* cubic lead difluoride, CaF2-type starting structure: PET-MAD-S 1.6 (machine-learned potential) ΔEf -2.60 eV atom⁻¹; vs measured: formation enthalpy -675.99 kJ/mol (β, 298.15 K)